{"formula": "Y2IrIn intermetallic", "sg": "P4/mmm", "case": "193Ir Mössbauer spectroscopy", "xc": "r²SCAN", "isomer shift at Ir nuclei with respect to a metallic Ir absorber [mm/s]": 1.65}
{"formula": "Sr5IrAg intermetallic", "sg": "C2/c", "case": "193Ir Mössbauer spectroscopy", "xc": "r²SCAN", "isomer shift at Ir nuclei with respect to a metallic Ir absorber [mm/s]": 2.97}